Compound; Symmetry; System; Functional; Longitudinal modulus C_L as entered in AMSET [GPa]
Sr2SiS4; P21; temperature: 600, bands: hse06, carriers: holes, doping: 19; strained cells' stresses (r2SCAN+rVV10); 66
Lu6WO12; R-3; temperature: 900, bands: hse06, carriers: electrons, doping: 19; strained cells' stresses (r2SCAN); 266